First-principles data

According to HSE06@PBE, the (112̄0) surface of MgCd₂PAs (P3m1, trigonal) (6.3-Å-thick slab) has an electron affinity of 4.75 eV.